Computed values

fergusonite LaNbO4 (space group C2/c), temperature: 600 | r2SCAN | LTC in the direction of easiest heat flow at 600 K from the phonon Boltzmann equation at the r2SCAN level: 1.92 W/(m·K) | directionally averaged lattice thermal conductivity κl at 600 K for a monoisotopic composition (Peierls–Boltzmann equation, r2SCAN): 1.73 W/(m·K) | four-phonon contribution to the total scattering rate of heat-carrying phonons at 600 K (BTE, r2SCAN): 30.0 % | mean free path above which phonons carry half of the heat at 600 K (Boltzmann transport, r²SCAN): 1.8 nm | phononic thermal conductivity κph parallel to the crystallographic a axis at 600 K from the BTE at the r2SCAN level: 1.82 W/(m·K) | b-axis lattice thermal conductivity at 600 K from the Boltzmann transport equation with r2SCAN: 1.50 W/(m·K)
SrLaAl3O7 (space group #35), temperature: 600 | r2SCAN | LTC in the direction of easiest heat flow at 600 K from the phonon Boltzmann equation at the r2SCAN level: 2.23 W/(m·K) | directionally averaged lattice thermal conductivity κl at 600 K for a monoisotopic composition (Peierls–Boltzmann equation, r2SCAN): 1.91 W/(m·K) | four-phonon contribution to the total scattering rate of heat-carrying phonons at 600 K (BTE, r2SCAN): 22.0 % | mean free path above which phonons carry half of the heat at 600 K (Boltzmann transport, r²SCAN): 9.3 nm | phononic thermal conductivity κph parallel to the crystallographic a axis at 600 K from the BTE at the r2SCAN level: 1.96 W/(m·K) | b-axis lattice thermal conductivity at 600 K from the Boltzmann transport equation with r2SCAN: 2.23 W/(m·K)
BaLaAlSiO6 (space group #216), temperature: 600 | r2SCAN | LTC in the direction of easiest heat flow at 600 K from the phonon Boltzmann equation at the r2SCAN level: 4.12 W/(m·K) | directionally averaged lattice thermal conductivity κl at 600 K for a monoisotopic composition (Peierls–Boltzmann equation, r2SCAN): 4.12 W/(m·K) | four-phonon contribution to the total scattering rate of heat-carrying phonons at 600 K (BTE, r2SCAN): 14.1 % | mean free path above which phonons carry half of the heat at 600 K (Boltzmann transport, r²SCAN): 15.6 nm | phononic thermal conductivity κph parallel to the crystallographic a axis at 600 K from the BTE at the r2SCAN level: 4.12 W/(m·K) | b-axis lattice thermal conductivity at 600 K from the Boltzmann transport equation with r2SCAN: 4.12 W/(m·K)
LAO (LaAlO3) (space group #74), temperature: 600 | r2SCAN | LTC in the direction of easiest heat flow at 600 K from the phonon Boltzmann equation at the r2SCAN level: 6.02 W/(m·K) | directionally averaged lattice thermal conductivity κl at 600 K for a monoisotopic composition (Peierls–Boltzmann equation, r2SCAN): 5.76 W/(m·K) | four-phonon contribution to the total scattering rate of heat-carrying phonons at 600 K (BTE, r2SCAN): 16.1 % | mean free path above which phonons carry half of the heat at 600 K (Boltzmann transport, r²SCAN): 1.8 nm | phononic thermal conductivity κph parallel to the crystallographic a axis at 600 K from the BTE at the r2SCAN level: 6.02 W/(m·K) | b-axis lattice thermal conductivity at 600 K from the Boltzmann transport equation with r2SCAN: 5.37 W/(m·K)
Ga2SiO5 (space group #2), temperature: 600 | r2SCAN | LTC in the direction of easiest heat flow at 600 K from the phonon Boltzmann equation at the r2SCAN level: 4.84 W/(m·K) | directionally averaged lattice thermal conductivity κl at 600 K for a monoisotopic composition (Peierls–Boltzmann equation, r2SCAN): 4.19 W/(m·K) | four-phonon contribution to the total scattering rate of heat-carrying phonons at 600 K (BTE, r2SCAN): 8.8 % | mean free path above which phonons carry half of the heat at 600 K (Boltzmann transport, r²SCAN): 33.3 nm | phononic thermal conductivity κph parallel to the crystallographic a axis at 600 K from the BTE at the r2SCAN level: 4.48 W/(m·K) | b-axis lattice thermal conductivity at 600 K from the Boltzmann transport equation with r2SCAN: 3.88 W/(m·K)
wollastonite (CaSiO3) (space group P-1) | r2SCAN | LTC in the direction of easiest heat flow at 600 K from the phonon Boltzmann equation at the r2SCAN level: 3.53 W/(m·K)
Cr2SiO5 (space group #141), temperature: 600 | r2SCAN (remark: without scattering by spins) | LTC in the direction of easiest heat flow at 600 K from the phonon Boltzmann equation at the r2SCAN level: 14.87 W/(m·K) | directionally averaged lattice thermal conductivity κl at 600 K for a monoisotopic composition (Peierls–Boltzmann equation, r2SCAN): 12.18 W/(m·K) | phononic thermal conductivity κph parallel to the crystallographic a axis at 600 K from the BTE at the r2SCAN level: 14.87 W/(m·K) | b-axis lattice thermal conductivity at 600 K from the Boltzmann transport equation with r2SCAN: 14.87 W/(m·K) | r2SCAN BTE lattice thermal conductivity along c at 600 K: 6.67 W/(m·K)
AcTaO4 (space group P21/c) | r2SCAN | LTC in the direction of easiest heat flow at 600 K from the phonon Boltzmann equation at the r2SCAN level: 1.92 W/(m·K)
calcio-olivine (C2S), temperature: 600 | r2SCAN | LTC in the direction of easiest heat flow at 600 K from the phonon Boltzmann equation at the r2SCAN level: 4.60 W/(m·K) | directionally averaged lattice thermal conductivity κl at 600 K for a monoisotopic composition (Peierls–Boltzmann equation, r2SCAN): 3.89 W/(m·K) | four-phonon contribution to the total scattering rate of heat-carrying phonons at 600 K (BTE, r2SCAN): 10.0 % | mean free path above which phonons carry half of the heat at 600 K (Boltzmann transport, r²SCAN): 13.1 nm | phononic thermal conductivity κph parallel to the crystallographic a axis at 600 K from the BTE at the r2SCAN level: 4.60 W/(m·K) | b-axis lattice thermal conductivity at 600 K from the Boltzmann transport equation with r2SCAN: 2.83 W/(m·K)